Calculated properties

[rev-vdW-DF2//r2SCAN+rVV10] otherwise bare GaAs (110) face strained −3.0% parallel to the surface, reaction H* + H* → H2(g) (recombinative desorption) at two bonded surface atoms (Ga-H and As-H), lateral cell area of 1.27 nm² (remark: not checked against measurements): ΔE_rxn (separated products) = -0.05 eV, ΔE_rxn (adsorbed products, before desorption) = -0.10 eV, desorption energy of the gaseous product = 0.04 eV